Simulation summary

rev-vdW-DF2 predicts that ZrBr2 (#160) has a magnetic moment of 0.00 μ_B/atom.

r2SCAN gives Nb6C5 (#151) a magnetic moment of 0.00 μ_B/atom.